| compound | symmetry | system | method | remark | result | observed |
|---|---|---|---|---|---|---|
| Bi2Sb2SeTe5 | C2/m | - | r2SCAN+D3(BJ) | - | average electron effective mass 0.11 m_0 | - |
| Mg₁₇La₂ intermetallic | P6₃/mmc, No. 194 | neutral Mg antisite on the La site (18-fold site), supercell of 38 atoms, under lanthanum-rich conditions | PW91 | doubtful: it includes the strain energy of another functional's geometry | formation enthalpy 1.70 eV | - |
| GaInSeTe | R3m, No. 160 | two-dimensional crystal, 1-layer | HSE06@PBE | doubtful | ionisation energy 5.24 eV | - |
| cubic TiSrO₃ | Pm-3m, No. 221 | - | GW (G0W0@PBE) | - | calculated band gap 3.39 eV | band gap = 3.2 eV (298 K) |
| B2 MoW | - | - | PET-OMat-S (machine-learned potential) | - | volume 16.0 Å³/atom | - |
| Ge₂BiSb₃Te₈ | Pm, No. 6 | neutral missing Te atom (site 8 of 8), simulation box of 28 atoms | rev-vdW-DF2 | - | average outward breathing displacement of the defect's nearest neighbours -0.098 Å; largest atomic shift in the host crystal 0.427 Å | - |
| sodium indium sulfide Na₅InS₄ | P2₁/m, No. 11 | - | HSE06@PBE | - | calculated band gap 3.00 eV | - |
| xenotime-type LuAsO₄ | - | - | GGA-PBE | - | calculated largest Eg near the Fermi energy 3.735 eV; calculated highest occupied to lowest unoccupied eigenvalue gap 3.735 eV | - |